Compound  Case  Functional  Remark  Result
ZnO(10-10) (wurtzite, clean surface)  S atom (in C2H5S; bonded to C, and to Zn of the surface; accepting an H bond from O) of reacted EtSH (split into C2H5S (on Zn) and H (on O)), at a coverage of 0.75/nm²  r2SCAN ΔSCF on r2SCAN+rVV10 geometries  not checked against measurements; other products may be lower  binding-energy shift ΔEb of the S 2p3/2 photoelectron peak from that of S bound to H and C in gas-phase EtSH -2.52 eV; initial-state part of the S 2p3/2 shift (relative to S bonded to H and C in gaseous EtSH) -0.41 eV; final-state (screening) part of the S 2p3/2 shift (relative to S bonded to H and C in gaseous EtSH) -2.11 eV
zinc-blende ZnS(110) at one H2S per top Zn, of which 1/3 have split into SH and H  S atom (in C2H6S; bonded to H and C, and to Zn of the surface; donating an H bond to S) of reacted EtSH (bonded to the surface, from which H2S came loose), at a coverage of 0.82/nm²  PBEsol ΔSCF on r2SCAN+rVV10 geometries  not checked against measurements; the surface is metastable, as it has a lower form; other products may be lower  binding-energy shift ΔEb of the S 2p3/2 photoelectron peak from that of S bound to H and C in gas-phase EtSH -0.97 eV
hydroxylated monoclinic HfO2(-111), with 2.3 terminal OH, 2.3 bridging OH and 2.3 H2O per nm²  S atom (bonded to H and C, and to Hf of the surface) of intact adsorbed EtSH, coverage 0.76 per nm²  PBEsol ΔSCF on r2SCAN+rVV10 geometries  not checked against measurements  binding-energy shift ΔEb of the S 2p3/2 photoelectron peak from that of S bound to H and C in gas-phase EtSH -0.54 eV
Si0.5Ge0.5(100)-(2×1) with the dangling bond of every dimer atom saturated by one H  S atom (in F3S; bonded to 3 F, and to Ge of the surface) of reacted SF4 (split into F3S (on Ge) and F (on Si)), at a coverage of 0.82/nm²  PBEsol ΔSCF on r2SCAN+rVV10 geometries  not checked against measurements; one random arrangement of the alloy; other products may be lower; less sure, as electrons probably drifted into a level that the hole pulls down  S 2p3/2 CLS relative to S coordinated to 4 F in an isolated SF4 molecule -6.20 eV
bixbyite Y2O3 exposing an adsorbate-free (111) plane  S atom (in C2H5S; bonded to C, and to 3 Y of the surface) of reacted EtSH (split into C2H5S (on Y) and H (on O)), at a coverage of 0.52/nm²  HSE06 ΔSCF on r2SCAN+rVV10 geometries  not checked against measurements; other products may be lower  binding-energy shift ΔEb of the S 2p3/2 photoelectron peak from that of S bound to H and C in gas-phase EtSH -2.87 eV